DFT results

LDA predicts that Ga2NAs (R3m) (at 12 GPa) has a volume of 14.9 Å^3/atom.
TM predicts that Ga₂AlP₃ (I4̄m2, No. 119) has a volume of 20.1 Å^3/atom.
SG4 gives Ga₆Sb₃Se₂S (C2/m, No. 12) a volume of 20.9 Å^3/atom.
rev-vdW-DF2 gives L21 Ni₂ZnGe a volume of 12.1 Å^3/atom.
LDA gives B1 calcium monoselenide a volume of 24.4 Å^3/atom.
PBEsol gives Sr5MgO6 (C2/m) (+2% biaxial strain in the (100) plane) a volume of 16.0 Å^3/atom.
HISS gives Au2Zn (Cmc21) a volume of 16.8 Å^3/atom.
LDA gives ordered Sn₀.₂₅Ge₀.₇₅S₂ (C2, No. 5) (remark: doubtful: it relaxed to a cell whose proportions differ from the given one's by over 8%) a volume of 22.7 Å^3/atom.